Cs2TlIrBr6 (Fm-3m, cubic) by r2SCAN shifted to the HSE06 gap+SOC => static index of refraction (electronic only) 2.14, electronic dielectric constant 4.58, refractive index n (λ = 589 nm) 2.30, direct absorption onset at α = 1 μm⁻¹ 2.59 eV, computed absorption threshold measured from the band-gap energy 0.24 eV, direct absorption onset at α = 10 μm⁻¹ 3.14 eV
NaGaCr2O8 (C2/m, monoclinic) by r2SCAN shifted to the HSE06 gap => static index of refraction (electronic only) 2.07, electronic dielectric constant 4.27, refractive index n (λ = 589 nm) 2.16, Δn (long-wavelength limit) 0.060, Δn(589 nm) 0.065, Abbe number V_d 15
NaPaN2 (R-3m) by r2SCAN shifted to the HSE06 gap+SOC => static index of refraction (electronic only) 2.39, electronic dielectric constant 5.73, refractive index n (λ = 589 nm) 2.51, Δn (long-wavelength limit) 0.396, Δn(589 nm) 0.451, Abbe number V_d 16
Gd2W2O9 (Cmcm) by r2SCAN shifted to the HSE06 gap => static index of refraction (electronic only) 2.26, electronic dielectric constant 5.09, refractive index n (λ = 589 nm) 2.34, Δn (long-wavelength limit) 0.080, Δn(589 nm) 0.097, Abbe number V_d 21
C11H10Cl4N2Pd (P-1) by r2SCAN+rVV10 shifted to the HSE06 gap => static index of refraction (electronic only) 1.88, electronic dielectric constant 3.52, refractive index n (λ = 589 nm) 1.94, Δn (long-wavelength limit) 0.469, Δn(589 nm) 0.545, Abbe number V_d 17
SrRh2(P2O7)2 (P-1, triclinic) by r2SCAN shifted to the HSE06 gap => static index of refraction (electronic only) 1.83, electronic dielectric constant 3.34, refractive index n (λ = 589 nm) 1.86, Δn (long-wavelength limit) 0.072, Δn(589 nm) 0.089, Abbe number V_d 29
Al2S3 (Fddd, orthorhombic) by r2SCAN shifted to the HSE06 gap => static index of refraction (electronic only) 2.47, electronic dielectric constant 6.08, refractive index n (λ = 589 nm) 2.57, Δn (long-wavelength limit) 0.027, Δn(589 nm) 0.031, direct absorption onset at α = 1 μm⁻¹ 3.34 eV
Cu2SnCl6 (R-3, rhombohedral) by r2SCAN+rVV10 shifted to the HSE06 gap => static index of refraction (electronic only) 2.12, electronic dielectric constant 4.48, refractive index n (λ = 589 nm) 2.48, Δn (long-wavelength limit) 0.265, Δn(589 nm) 0.613, direct absorption onset at α = 1 μm⁻¹ 2.17 eV
CmSCl (P21/c, monoclinic) by r2SCAN+rVV10 shifted to the HSE06 gap => static index of refraction (electronic only) 2.21, electronic dielectric constant 4.89, refractive index n (λ = 589 nm) 2.30, Δn (long-wavelength limit) 0.137, Δn(589 nm) 0.167, Abbe number V_d 19
C28H12F4I2N2 (P-1) by r2SCAN+rVV10 shifted to the HSE06 gap => static index of refraction (electronic only) 2.05, electronic dielectric constant 4.19, refractive index n (λ = 589 nm) 2.25, Δn (long-wavelength limit) 0.808, Δn(589 nm) 1.176, direct absorption onset at α = 1 μm⁻¹ 2.53 eV
RbCuZrS3 (Cmcm, orthorhombic) by r2SCAN shifted to the HSE06 gap => static index of refraction (electronic only) 2.59, electronic dielectric constant 6.73, refractive index n (λ = 589 nm) 2.95, Δn (long-wavelength limit) 0.428, Δn(589 nm) 0.637, direct absorption onset at α = 1 μm⁻¹ 1.54 eV
BaVSe3 (P21/m, monoclinic) by r2SCAN+rVV10 shifted to the HSE06 gap => static index of refraction (electronic only) 2.99, electronic dielectric constant 8.95, refractive index n (λ = 589 nm) 3.44, Δn (long-wavelength limit) 0.448, Δn(589 nm) 0.504, direct absorption onset at α = 1 μm⁻¹ 1.26 eV
TlOH (P21, monoclinic) by r2SCAN+rVV10 shifted to the HSE06 gap => static index of refraction (electronic only) 2.36, electronic dielectric constant 5.55, refractive index n (λ = 589 nm) 2.59, Δn (long-wavelength limit) 0.135, Δn(589 nm) 0.237, direct absorption onset at α = 1 μm⁻¹ 3.00 eV
Sc2(SeO3)3·3H2O (R3c) by r2SCAN shifted to the HSE06 gap => static index of refraction (electronic only) 1.73, electronic dielectric constant 3.00, refractive index n (λ = 589 nm) 1.76, Δn (long-wavelength limit) 0.073, Δn(589 nm) 0.078, Abbe number V_d 41
Na5ICl4 (I4/m, tetragonal) by r2SCAN+rVV10 shifted to the HSE06 gap => static index of refraction (electronic only) 1.65, electronic dielectric constant 2.74, refractive index n (λ = 589 nm) 1.68, Δn (long-wavelength limit) 0.000, Δn(589 nm) 0.000, Abbe number V_d 40
CdZnSeS (R3m, rhombohedral) by r2SCAN shifted to the HSE06 gap => static index of refraction (electronic only) 2.41, electronic dielectric constant 5.82, refractive index n (λ = 589 nm) 2.59, Δn (long-wavelength limit) 0.051, Δn(589 nm) 0.158, direct absorption onset at α = 1 μm⁻¹ 1.69 eV
C27H27NO4 (P1, triclinic) by r2SCAN+rVV10 shifted to the HSE06 gap => static index of refraction (electronic only) 1.75, electronic dielectric constant 3.08, refractive index n (λ = 589 nm) 1.79, Δn (long-wavelength limit) 0.145, Δn(589 nm) 0.165, Abbe number V_d 27
Na2CdBr2Cl2 (Cmmm, orthorhombic) by r2SCAN+rVV10 shifted to the HSE06 gap => static index of refraction (electronic only) 1.76, electronic dielectric constant 3.10, refractive index n (λ = 589 nm) 1.79, Δn (long-wavelength limit) 0.036, Δn(589 nm) 0.042, Abbe number V_d 33
Na(NH3)2Br (C2/c, monoclinic) by r2SCAN+rVV10 shifted to the HSE06 gap => static index of refraction (electronic only) 1.56, electronic dielectric constant 2.42, refractive index n (λ = 589 nm) 1.58, Δn (long-wavelength limit) 0.029, Δn(589 nm) 0.033, Abbe number V_d 40
NaP7 (I41/acd, tetragonal) by r2SCAN shifted to the HSE06 gap => static index of refraction (electronic only) 2.69, electronic dielectric constant 7.22, refractive index n (λ = 589 nm) 2.98, Δn (long-wavelength limit) 0.308, Δn(589 nm) 0.473, direct absorption onset at α = 1 μm⁻¹ 2.58 eV
Na2ScF5 (Cmcm, orthorhombic) by r2SCAN shifted to the HSE06 gap => static index of refraction (electronic only) 1.36, electronic dielectric constant 1.85, refractive index n (λ = 589 nm) 1.37, Δn (long-wavelength limit) 0.034, Δn(589 nm) 0.035, Abbe number V_d 78
Mo4O11 (P1, triclinic) by r2SCAN+U shifted to the HSE06 gap => static index of refraction (electronic only) 2.94, electronic dielectric constant 8.66, refractive index n (λ = 589 nm) 1.74, Δn (long-wavelength limit) 0.488, Δn(589 nm) 0.415, direct absorption onset at α = 1 μm⁻¹ 0.78 eV
C12H8O4 (C2/c, monoclinic) by r2SCAN+rVV10 shifted to the HSE06 gap => static index of refraction (electronic only) 1.93, electronic dielectric constant 3.73, refractive index n (λ = 589 nm) 2.04, Δn (long-wavelength limit) 0.689, Δn(589 nm) 0.852, Abbe number V_d 9.6
PdSn(BO3)2 (P-1, triclinic) by r2SCAN shifted to the HSE06 gap => static index of refraction (electronic only) 1.92, electronic dielectric constant 3.67, refractive index n (λ = 589 nm) 1.96, Δn (long-wavelength limit) 0.235, Δn(589 nm) 0.265, Abbe number V_d 28
NaGdGe2O6 (C2/c, monoclinic) by r2SCAN shifted to the HSE06 gap => static index of refraction (electronic only) 1.73, electronic dielectric constant 3.00, refractive index n (λ = 589 nm) 1.75, Δn (long-wavelength limit) 0.025, Δn(589 nm) 0.026, Abbe number V_d 49
Li3Sc2NpSe6 (C2/m) by r2SCAN shifted to the HSE06 gap => static index of refraction (electronic only) 2.62, electronic dielectric constant 6.89, refractive index n (λ = 589 nm) 3.05, Δn (long-wavelength limit) 0.301, Δn(589 nm) 0.669, direct absorption onset at α = 1 μm⁻¹ 1.78 eV
C12H12F5NO4Ti (P-1, triclinic) by r2SCAN+rVV10 shifted to the HSE06 gap => static index of refraction (electronic only) 1.72, electronic dielectric constant 2.95, refractive index n (λ = 589 nm) 1.75, Δn (long-wavelength limit) 0.185, Δn(589 nm) 0.209, Abbe number V_d 28
Al8SiO14 (Pmc21, orthorhombic) by r2SCAN shifted to the HSE06 gap => static index of refraction (electronic only) 1.60, electronic dielectric constant 2.55, refractive index n (λ = 589 nm) 1.61, Δn (long-wavelength limit) 0.006, Δn(589 nm) 0.005, Abbe number V_d 73
NaLa6OsI12 (R-3) by r2SCAN+rVV10 shifted to the HSE06 gap => static index of refraction (electronic only) 2.40, electronic dielectric constant 5.76, refractive index n (λ = 589 nm) 2.46, Δn (long-wavelength limit) 0.059, Δn(589 nm) 0.124, direct absorption onset at α = 1 μm⁻¹ 1.15 eV
SnGe(PO4)2 (C2/m, monoclinic) by r2SCAN shifted to the HSE06 gap => static index of refraction (electronic only) 1.83, electronic dielectric constant 3.35, refractive index n (λ = 589 nm) 1.86, Δn (long-wavelength limit) 0.048, Δn(589 nm) 0.048, Abbe number V_d 37
SrAl2(PO4)2F2 (P212121, orthorhombic) by r2SCAN shifted to the HSE06 gap => static index of refraction (electronic only) 1.58, electronic dielectric constant 2.51, refractive index n (λ = 589 nm) 1.59, Δn (long-wavelength limit) 0.025, Δn(589 nm) 0.025, Abbe number V_d 94
Na3Cd2OsO6 (C2/m) by r2SCAN shifted to the HSE06 gap => static index of refraction (electronic only) 2.12, electronic dielectric constant 4.48, refractive index n (λ = 589 nm) 2.28, Δn (long-wavelength limit) 0.277, Δn(589 nm) 0.452, direct absorption onset at α = 1 μm⁻¹ 2.59 eV